formula  case  theory  remark  final-state (screening) part of the Al 2p3/2 shift (relative to the substrate's own line) [eV]
AlN(0001), with three F for every four top Al atoms  surface Al atom (bonded to F and 3 N; 1.8 Å below the adsorbate-free surface's top heavy atom; Al-F 1.66 Å, Al-N 1.88 to 1.91 Å) beside intact adsorbed Hf(NMe2)4, coverage 1.00 per nm²  r2SCAN ΔSCF on r2SCAN+rVV10 geometries  its lab check passed, but had no case like this; the slab has an unscreened polarization field; partly dissociated, with a bond stretched by over 18%; a bond of the surface opens  0.35